{"compound": "CaBiS2Cl", "space_group": "C2/m", "system": "(100) surface plane, 6.6 Å film", "method": "DFT-r2SCAN", "ionization energy [eV]": 5.54}